Simulation summary

According to ωB97X-D3(BJ), the Ru(OH)2F3 + H2O → Ru(OH)3F2 + HF protolysis transition state in the gas phase (doublet PES) has a magnitude of ν_imag of 770 1/cm, a net Hirshfeld charge on the first reactant moiety of -0.08 e and a sum of atomic spin populations over the first reactant of 1.00. According to HSE06-D3(BJ)//r2SCAN+rVV10, the reaction Sn(SCH3)2* + F* + CH3SH(g) → Sn(SCH3)3* + HF(g) at a top Sn atom (originally bonded to 5 O and 1 F) on fluorine-terminated rutile SnO2(110) at 9.3 F nm⁻² (A = 1.29 nm² per surface cell) (remark: not checked against measurements; a state may be metastable; sensitive to the slab's thickness) has an energy of reaction for ligand uptake of -0.58 eV. At the transition-state theory on r2SCAN+rVV10 level, the reaction Si-O + H2 → Si-H + H-O of one molecule with one Si-O bond in vitreous ZrSiO4 (attack at Si with 4 O nearest neighbors, breaking a typical 1.65 Å bond to O, which has 1 Si and 2 Zr neighbors and bond angles of 98° and 139° with that bond) (remark: not checked against measurements; a learned potential made the glass; may be several orders of magnitude too high; the search is unsure in glasses with a metal; includes the molecule's move from another atom, where it may react more easily; the attacked bond doesn't fully break; no tunnelling or back reaction) shows a decadic logarithm of the rate coefficient in s⁻¹ for a molecule in the site neighbouring the bond at 25 °C of -26.9. At the r2SCAN+rVV10 level, the reaction O-H* + P(NMe2)3 → O-P(NMe2)2* + HNMe2 (first ligand exchange) on α-Al2O3(0001) hydroxylated to 15.3 bridging OH/nm² (lateral cell size 1.37 nm²) shows a computed thin-slab E_g including surface states prior to reaction of 4.97 eV and a computed transition-state bandgap of the thin slab with surface states included of 2.86 eV. At the DFT-HSE06 level, C on O's site next to Si on Hf's site in monoclinic HfO2 (P21/c) (on the O site with 4 Hf neighbours at a mean 2.20 Å, net spin 1 μB at charge -1 and 0 μB at charge -2) (remark: one charge is never the lowest (negative U)) shows a ΔQ (-1/-2) of 2.59 amu^½ Å and a maximum ionic displacement between the -1 and -2 charge states of 0.12 angstrom. According to PBEsol on r2SCAN geometries, one impact of a neutral 25 eV Kr atom on clean Ru(0001) (normal incidence, impact parameter 0.77 Å to a topmost Ru and 1.30 Å to a second Ru 2.0 Å below the top, T = 0 K, at maximum force on the projectile) (remark: not checked against measurements; one trajectory, not a mean) has a system potential energy measured from that of the unperturbed target and the free projectile of 12.09 eV. According to rev-vdW-DF2, the band of the Si-N stretch of NH2 bonded to Si (mixed with the motion of the slab's own bonds; 9 modes per cell) on β-Si3N4(0001) surface terminated with 6.0 NH2 and 6.0 NH per nm² (A_cell = 1.5 nm²) (remark: such values missed their lab check in r2SCAN+rVV10) has an intensity-weighted average harmonic wavenumber of 804 1/cm. According to HSE06 on r2SCAN geometries, an In atom (bonded to 6 O; 3.26 Å from the defect) at interstitial H (charge -1; as a hydroxyl; nearest metals Ga at 2.4 Å, In at 2.7 Å, In at 2.7 Å, In at 2.9 Å and In at 3.1 Å) in amorphous indium gallium zinc oxide with an atomic ratio of In:Ga:Zn = 4:1:1 (remark: such values missed their lab check, which had only other elements; a learned potential made the glass; metals trap two of the electrons, and in HSE06 such forms are almost never as stable as charge +1; includes a lasting rearrangement of the glass) has a nuclear quadrupole interaction constant C_Q(¹¹⁵In) of 126 MHz. According to DFT-r2SCAN, the (O_F + Y_Ca) complex in fluorite CaF2 (charge 0, C3v symmetry, atom: the defect's O, with 1 Y, 3 Ca and 6 F as neighbours) has an Einstein wavenumber ν̃_E in the stiffest direction with the remaining atoms held fixed of 519 1/cm, an Einstein wavenumber along the intermediate principal axis (all other atoms fixed) of 387 1/cm and an Einstein wavenumber along the softest principal axis (all other atoms fixed) of 385 1/cm. At the rev-vdW-DF2 level, the reaction Cu(hfac)(cod)* → Cu(cod)* + hfac* on Al-terminated θ-CuAl2(001) precovered with 13.7 H per nm² (1.83 nm² cell, cod: 1,5-cyclooctadiene, hfac: hexafluoroacetylacetonate) (remark: this method missed its lab check on clean surfaces' barriers; the barrier may be too high, as the path starts above the reactants' lowest state; the saddle has no imaginary mode on a rigid slab; the surface itself rearranges; the layer rearranges into a higher form than its reference, and a lower one may exist; may include a further rebuilding of the surface; any barrier to entering the layer is left out) shows a transition-state energy referenced to the vapour-phase reactant of -2.53 eV. According to binary-encounter-Bethe (BEB) theory on G0W0 levels//ωB97X-D3(BJ), gaseous GeF(hmds) (name: (bis(trimethylsilyl)amido)fluorogermanium) (remark: not checked against measurements) has a σ_ion (total, electron impact, 10 eV) of 0.116 Å², a σ_ion (total, electron impact, 12 eV) of 1.08 Å², a σ_ion (total, electron impact, 15 eV) of 4.26 Å², a σ_ion (total, electron impact, 20 eV) of 11.9 Å², a σ_ion (total, electron impact, 30 eV) of 22.5 Å² and a σ_ion (total, electron impact, 50 eV) of 30.7 Å². At the transition-state theory on r2SCAN+rVV10 with RPBE's prefactor level, a single Zr adatom at a densely packed step edge of Ni(100) (remark: this method missed its lab check on barriers; the adatom is metastable, as it's lower once it enters or rearranges the surface) shows a terrace site-to-site jump frequency per path at 25 °C of 17000 s⁻¹, a terrace site-to-site jump frequency per path at 100 °C of 710000 s⁻¹, a terrace site-to-site jump frequency per path at 250 °C of 5.1e+07 s⁻¹ and a terrace site-to-site jump frequency per path at 400 °C of 5.4e+08 s⁻¹. At the ωB97M-V/SMD//B3LYP-D4 level, the aqueous Si-N bond-breaking etch reaction between two HF molecules and the Si(NH2)(OH)2-N(SiH3)2 cluster model of SiN_x (associative route in 1 M pre-associated etchant with 3 extra explicit solvent waters, an alternative to the lowest-lying route located) (remark: this method missed its lab check; ωB97M-V's Si-N barriers are far below those from measured etch rates) shows a free energy of activation ΔG_act (25 °C, max. rise from reactants or any prior minimum) of 36.4 kJ mol⁻¹. According to ωB97X-D3(BJ), the vapor-phase protolysis SiH3N(CH3)2 + H2O2 -> SiH2(N(CH3)2)(OOH) + H2 has a length of the first reactant's silicon–hydrogen bond undergoing reaction of 1.49 angstrom, a Mayer bond order of the first reactant's reacting silicon–hydrogen bond of 0.95, a Hirshfeld charge of Si in the first reactant of 0.34 e, a H–O interatomic distance for the bond undergoing reaction in the second reactant of 0.97 angstrom and a Mayer bond order in reactant 2 of the H–O bond involved in the reaction of 0.98. According to RPBE at r2SCAN's lattice, the (P_N + Ga_i) complex in wurtzite GaN (charge +1, C1 symmetry, local vibrational mode: the highest of 4 found about its light atoms, in a phonon gap) (remark: its lab check passed, but had no case like this) has a wave number within the harmonic approximation of 480 1/cm. At the LAK ΔSCF on r2SCAN geometries level, the O atom (of those within 4 Å) whose 1s level changes most at an O vacancy (charge +2) in amorphous In-Ga-Zn oxide (In:Ga:Zn = 3:2:1) (remark: not checked against measurements; a learned potential made the glass; without the cell's charged background, about 0.2 eV higher per unit of positive charge; some sites aren't minima in HSE06; some sites include a lasting rearrangement of the glass) shows an average O 1s BE shift for the 4 sites with 3 In and 1 Ga nearest neighbors (vs. the O mean in the defect-free film) of 0.38 eV, a mean O 1s core-level binding-energy shift over the 3 sites bonded to 4 In (relative to the O mean in the defect-free film) of 0.10 eV, an average O 1s BE shift for the 3 sites with 1 In and 2 Ga nearest neighbors (vs. the O mean in the defect-free film) of 0.78 eV, a ΔE_B(O 1s) relative to the O average in the defect-free film (mean of the 5 sites coordinated to 1 In, 1 Ga and 1 Zn) of 0.30 eV and a ΔE_B(O 1s) relative to the O average in the defect-free film (mean of the 3 sites coordinated to 1 In, 1 Ga and 2 Zn) of 0.60 eV. At the DFT-r2SCAN level, a Zn atom (bonded to 4 O; 3.39 Å from the defect) at interstitial H (charge -1; as H on metal; nearest metals Zn at 1.6 Å, Zn at 1.7 Å, Ga at 3.3 Å, Zn at 3.4 Å and Zn at 3.5 Å) in gallium zinc oxide (amorphous, 1 Ga per 5 Zn) (remark: such values missed their lab check; a learned potential made the glass; usually not the lowest form at this charge; includes a lasting rearrangement of the glass) shows a C_Q (e²qQ/h) of ⁶⁷Zn of 17.9 MHz and an asymmetry η_Q of the quadrupole coupling tensor of 0.38. According to DFT-r2SCAN, a Ga atom (bonded to 4 O; 3.47 Å from the defect) at an O vacancy holding two H (charge +2; as one H on metal and a hydroxyl; the missing O was bonded to 1 Ga and 2 Zn; nearest metals Ga at 1.9 Å, Zn at 2.0 Å, Zn at 2.5 Å, Ga at 3.3 Å and Zn at 3.4 Å) in amorphous indium gallium zinc oxide with an atomic ratio of In:Ga:Zn = 1:1:2 (remark: not checked against measurements; a learned potential made the glass; without the cell's charged background, about 0.2 eV higher per unit of positive charge; with the core hole its sign may differ) has an initial-state contribution to the Ga 1s binding energy shift from the average over Ga atoms in the defect-free film of 0.18 eV and an initial-state Ga 1s core-level shift (CLS) from the same atom's binding energy in the pristine structure of 0.40 eV. According to optB88-vdW//rev-vdW-DF2, the reaction TaCl5* + H* → TaCl4* + HCl* on Si-terminated TaSi2(10-12) precovered with 13.8 H per nm² (1.53 nm² cell) (remark: the same calculation in rev-vdW-DF2 missed its lab check on clean surfaces' barriers; the surface itself rearranges; the layer rearranges into a higher form than its reference, and a lower one may exist; the barrier may be too low, as DFT didn't follow the whole path; DFT didn't follow the whole path) has a reaction barrier referenced to the separately adsorbed reactants of 1.92 eV. At the LDA on r2SCAN+rVV10 geometries level, a free-standing (-111) slab of monoclinic (P21/c) ZrO2 with 6 cation layers (bare, doped with 1 N for O and 1 F for O per 44 Å² cell, dopants in the outermost cation layer) (remark: the same calculation in r2SCAN+rVV10 missed its lab check) shows a dopant segregation energy with respect to the film centre (negative if favourable) of -0.654 eV per N. At the PBEsol ΔSCF on r2SCAN+rVV10 geometries level, an N atom (in H3N2; bonded to 2 H and N, and to Pt of the surface) of the adsorbed product of the step N2H4 → NHNH2* + H* (N2H4 dissociates at a bond to H) on bare Pt(111) (coverage 0.94 per nm²) (remark: the program warned about the relaxation's electronic state; the product may have lower forms) shows a N 1s binding energy (referenced to the Fermi level, calibrated to one measured line) of 400.69 eV. At the DFT-HSE06 level, the (Al_Zn + Na_Zn) complex in wurtzite ZnO (minimum-energy configuration at every charge state) (remark: not checked against measurements) shows an Ω_rel at q = 0 of 1.2 Å3, a rate of change of formation energy with (001) in-plane biaxial tensile strain at charge 0 of -32 meV/%, a strain sensitivity of the defect formation energy under [100] uniaxial tensile stress, signed minimum over orientations (q = 0) of -20 meV/% and a strain sensitivity of the defect formation energy under [100] uniaxial tensile stress, signed maximum over orientations (q = 0) of -3 meV/%. According to transition-state theory with Eckart tunneling on PW6B95-D3(BJ)//ωB97X-D3(BJ), the metathesis reaction BH(CH3)2 + SiH4 → BH2CH3 + SiH3CH3 in the gas phase (remark: not checked against measurements) has a base-10 logarithm of the limiting high-pressure rate constant k_∞ in cm³ molecule⁻¹ s⁻¹ at 100 °C of -26.7, a base-10 logarithm of the limiting high-pressure rate constant k_∞ in cm³ molecule⁻¹ s⁻¹ at 200 °C of -24.0, a base-10 logarithm of the limiting high-pressure rate constant k_∞ in cm³ molecule⁻¹ s⁻¹ at 300 °C of -22.2 and a base-10 logarithm of the limiting high-pressure rate constant k_∞ in cm³ molecule⁻¹ s⁻¹ at 400 °C of -21.0. According to r2SCAN on r2SCAN+rVV10 geometries, a surface O atom (bonded to H and Ga, and to Ga of the adsorbate; 0.3 Å below the adsorbate-free surface's top heavy atom) beside the adsorbed product of the step O-H* + GaEt3 → O-GaEt2* + C2H6 on hydroxylated β-Ga2O3(010) (5.8 terminal OH/nm², 5.8 bridging OH/nm²) (areal coverage of 0.73 per square nanometer) (remark: the product may have lower forms) has a ground-state QTAIM charge of O of -1.29 e and an O Bader charge (core-hole state, incl. hole charge) of -0.79 e. According to non-spin-polarized r2SCAN+rVV10//rev-vdW-DF2 in VASP, the surface reaction SiClF(a) → SiCl(a) + F(a) over NiSi(010) (remark: the same calculation in rev-vdW-DF2 missed its lab check; these minima needn't be the lowest) has a ΔE‡_fwd relative to the local minimum adjoining the TS on the reactant side of 0.049 eV and a reverse barrier from the local minimum just after the transition state of 0.837 eV. According to HSE06 + one-dimensional multiphonon theory, the (Li_Zn + F_i) complex in InGaZnO4 (No. 10) (ordered-cation model, N↑ − N↓ equivalent to 3 μB at q = +1 and 2 μB at q = 0, q = 0 not in its lowest-energy configuration but a metastable one) (remark: the same atoms are lower as another defect; from an extrapolated curve; such values missed their lab check badly, and real capture can be far faster) has a σ_p (direct multiphonon, 300 K, q = 0) of 4.4e-16 cm², a σ_p (direct multiphonon, 150 K, q = 0) of 1.1e-16 cm², a σ_p (direct multiphonon, 450 K, q = 0) of 8.6e-16 cm², a hole capture coefficient C_p at 300 K by direct multiphonon capture, initial charge state 0 of 3.6e-09 cm³/s and an activation energy of the hole capture cross section near 300 K for charge state 0 of 0.05 eV. According to LC-ωPBE + transition-state theory with a kT/h prefactor, a Si₂Ge≡Ge• centre near the SiO2/relaxed Si0.75Ge0.25(001) interface (0.9 Å into the Si0.75Ge0.25 from interface 1, total charge 0, reaction: Ge• + HF → Ge-F + H) (remark: one path at one site in one model; the released atom ends up bonded, not free; not checked against measurements) has a log10 of the ZPE-corrected forward rate constant in s⁻¹ at 125 °C of -5.2 and a log10 of the ZPE-corrected forward rate constant in s⁻¹ at 400 °C of 2.5. According to rev-vdW-DF2//r2SCAN+rVV10, the reaction Ga(C2H5)2* → GaC2H5* + H* + C2H4(g) (β-hydride elimination; the group's β H atom goes to a surface As atom that is two bonds from its site) at a threefold atom at the trench's edge and the dimer atom that it bears (Ga-H and As-Ga(C2H5)2) on otherwise clean (001) surface of GaAs in the β2(2×4) structure (lateral cell area of 2.55 nm²) (remark: not checked against measurements) has an activation barrier from the start of the path of 2.11 eV, a backward barrier from the adsorbed products of 0.41 eV and an overall energy barrier including desorption (largest rise from any state to a later one) of 2.11 eV. At the optB88-vdW//rev-vdW-DF2 level, atomic H adsorbed on Ir(211) precovered with 7.3 CO per nm² (1.09 nm² cell) (remark: the same calculation in rev-vdW-DF2 missed its lab check on clean surfaces; the layer rearranges into a lower form than its reference) shows a formation energy w.r.t. H2 gas of -0.44 eV and a shift in adsorption energy vs. the clean surface (positive if weaker) of 0.28 eV. According to r2SCAN+rVV10, perovskite KTaO3 ((111) film at +2% biaxial strain, space group Cm, pseudocubic axes a ≤ b ≤ c) (remark: this method missed its lab check; functionals disagree on how polar it is; the cell is polar, so this may be a frozen ferroelectric's response; r2SCAN+rVV10 missed a lab check of how strain shifts anatase's soft mode; the soft mode is very sensitive to the pseudopotentials) has a soft-mode frequency along the a axis of 74 1/cm, a soft-mode frequency (E ∥ b) of 74 1/cm, a soft phonon frequency for polarization along c of 128 1/cm, a proportion of the ionic dielectric response along a arising from the soft phonon of 0.66, a soft-mode fraction of the ionic dielectric constant along b of 0.66 and a soft-mode share of the c-axis lattice permittivity of 0.86. At the TASK level, a Si vacancy near the interface of HfO2/SiO2 on Si(110) (2.7 Å into the Si from interface 4, the lower (110) face of Si against SiO2, at a site bonded to 4 Si) (remark: one site in one model; one charge is only metastable; a nearby site is lower; a lower state of another sort isn't counted; not converged with the cell's size; the same calculation in HSE06 missed its lab check) shows a thermodynamic transition level ε(+2/+1) relative to the Si valence band maximum of -0.31 eV and a thermodynamic transition level ε(+1/0) relative to the Si valence band maximum of -0.10 eV. According to r2SCAN on r2SCAN+rVV10 geometries, 2H-WSe2 (P63/mmc) substitutionally doped with sulfur to 3.2×10²⁰ cm⁻³ (1% of the selenium sites) (layered bulk, periodic dopants (q = 0), undoped r2SCAN+rVV10 cell, w/o SOC) (remark: not checked against measurements) has a ΔE_V on doping (host-core aligned) of 0.004 eV, a fraction of spectral weight preserved at the valence band edge of 100 %, a S character of the VBM of 0.4 %, a doping-induced conduction band edge shift (aligned at the host cores) of 0.004 eV, a fraction of spectral weight preserved at the conduction band edge of 100 % and a S-projected weight of the conduction-band edge of 0.2 %.